## Mo2S3Te (C2/m), free-standing 2D crystal, 2L
r2SCAN+D3(BJ)-ATM results
remark: doubtful
electron effective mass m*: 0.66 m0

## K4LiAg3Ti2S8 (P1)
DFT-r2SCAN results
remark: doubtful
electron effective mass m*: 4.67 m0

## BaCa4Te5 (C2/m)
DFT-r2SCAN results
remark: doubtful
electron effective mass m*: 0.38 m0

## Sr3PbBa2B2N6 (I4mm)
DFT-PBEsol results
electron effective mass m*: 0.91 m0

## Fr2Tl3I5 (C2/m)
DFT-HSE06 results
remark: doubtful
electron effective mass m*: 0.51 m0

## Li2ZnSiSeSTe2 (P1)
WC results
remark: doubtful
electron effective mass m*: 0.29 m0

## HfPt2S6 (R-3), free-standing 2D crystal, 3L
r2SCAN+D3(BJ) results
electron effective mass m*: 0.90 m0

## InSiS3 (C2/m), free-standing 2D crystal, 1L
PBEsol+D3(BJ) results
electron effective mass m*: 0.47 m0

## Ge2Bi2S5 (P-3m1)
DFT (LDA) results
electron effective mass m*: 0.21 m0

## Cu2SnCl6 (R-3)
r2SCAN+D3(BJ) results
electron effective mass m*: 0.45 m0

## Sr2Y2Au2Se3S3 (Pm)
DFT-PBEsol results
electron effective mass m*: 0.46 m0

## Cd2Si2Sb3As (C2)
HSE12 results
electron effective mass m*: 0.08 m0